First-principles data

Ti(CH3)Cl3 adsorbed on Al-terminated γ-TiAl(110) precovered with 8.8 H per nm², periodic surface cell of 1.37 square nanometres; rev-vdW-DF2; longest Ti–Cl bond in the adsorbed species 2.50 Å